Computed values

Task: estimate the r2SCAN result for MoSi2-type Cr₂Al (remark: doubtful: the cells may be in different spin or electronic states, so their differences needn't come from the stated change).
Answer: Young's modulus (Voigt–Reuss–Hill average) 289.2 GPa